DFT results

| crystal | symmetry | case | functional | remark | volume [Å³ per atom] |
|---|---|---|---|---|---|
| trigonal PtSSe | No. 156 | P3m1-type order, 40% pairs of dissimilar atoms | rev-vdW-DF2 | doubtful: it relaxed to a cell whose proportions differ from the given one's by over 8% | 20 |